The Pt_Si defect in 4H-SiC [P63mc] (4H polytype, charge -2, spin 1, on the hexagonal site of Si, about C3v symmetry, nucleus: C with 4 Si at 1.87 to 1.91 Å, 4.8 Å from the atom with the most spin, mean of 3 alike) was studied in r2SCAN on HSE06 geometries (remark: the ground state is unsure), where its net unpaired spin inside the atomic Voronoi polyhedron equals 0.008 electrons.